DFT results

formula, symmetry, functional, result
Pt4PdTi5, P4/mmm, DFT (r2SCAN), ΔEf -0.90 eV per atom
ClO2BF4, Cc, r²SCAN+rVV10, principal component of the electric field gradient at the boron site -0.38 ×10²¹ V/m²; EFG asymmetry parameter η at the B site 0.86; unsigned quadrupole coupling constant (QCC) of B 0.376 MHz; highest B NQR frequency 0.210 MHz; principal component of the electric field gradient at the chlorine site -19.5 ×10²¹ V/m²; EFG asymmetry parameter η at the Cl site 0.21
CoY2Ge2, C2/m, DFT (r2SCAN), incompressibility 92 GPa
VBiKCl6, P-31c, r²SCAN+U+rVV10 shifted to the HSE06 gap, static refractive index n(0) 1.85; high-frequency dielectric constant 3.43; refractive index at a wavelength of 589 nm 1.90; Δn (long-wavelength limit) 0.061; birefringence (λ = 589 nm) 0.073; Vd 21
C8H18O12U, P-1, r²SCAN+rVV10, energy above hull (E_hull) 90 meV/atom; E_coh 4.68 eV per atom; crystal density 2.52 g/cm^3; spin-orbit-corrected formation energy per atom -0.993 eV per atom
Al11AgO17, Ama2, DFT (r2SCAN), average Ag Bader charge 0.74 e; average Al Bader charge 2.58 e; average O Bader charge -1.71 e
InCu4Ti3, P4/mmm, DFT (r2SCAN), optical reflectivity R at 450 nm 40 %; optical reflectivity R at 550 nm 47 %; optical reflectivity R at 633 nm 51 %; optical reflectivity R at 650 nm 52 %
C7H9NO2, P-1, r²SCAN+rVV10, elastic tensor component C44 6.0 GPa; elastic tensor component C55 7.2 GPa; elastic tensor component C66 11.3 GPa; elastic tensor component C14 -0.9 GPa; elastic tensor component C15 4.6 GPa; elastic tensor component C16 -2.5 GPa